DFT results

With scalar-relativistic Hartree-Fock, we obtain for the Sc + Au system (two neutral atoms in free space) (zero of energy at infinitely separated atoms, lowest electronic state obtained) (remark: not checked against measurements) an interaction energy (2.2 Å apart) of -0.078 eV. With optB86b-vdW on r2SCAN geometries, we obtain for Ga impurity in nickel monosilicide (NiSi) [#62] (element-rich limits at μi = μi(pure element) or where a vacancy formation energy reaches zero, other compounds neglected) (remark: the same calculation in r2SCAN missed its lab check; this route is in doubt) an equilibrium activation energy of diffusion by Si vacancies, from its most stable site (Ni-rich) of 2.30 eV and an equilibrium activation energy of diffusion by Si vacancies, from its most stable site (Si-rich) of 3.28 eV. With r2SCAN+rVV10, we obtain for RuO4 adsorbed on freestanding graphene (undissociated, 0.77 molecules/nm²) a deformation energy of the surface of 0.00 eV, a deformation energy of the adsorbate of 0.01 eV, an interaction energy of the deformed adsorbate and surface of -0.49 eV, a nonlocal dispersion term of the adsorption energy of -0.21 eV, a zero-point energy change on adsorption of 0.00 eV and a highest harmonic wavenumber of the adsorbate of 969 cm-1. Calculations on an isolated pair of neutral H and Rb atoms (lowest electronic state found) with scalar-relativistic r2SCAN yield a highest occupied orbital energy (1.2 Å apart) of -2.74 eV, a highest occupied orbital energy (1.3 Å apart) of -2.87 eV, a highest occupied orbital energy (1.4 Å apart) of -3.00 eV, a highest occupied orbital energy (1.5 Å apart) of -3.12 eV, a highest occupied orbital energy (1.6 Å apart) of -3.22 eV and a highest occupied orbital energy (1.8 Å apart) of -3.34 eV.